We ran SevenNet-l3i5 (machine-learned potential) on the (100) surface of Ru3CoAl4 (I4/mmm) (10.4 Å film) and found that its E_surf is 2.3 J/m².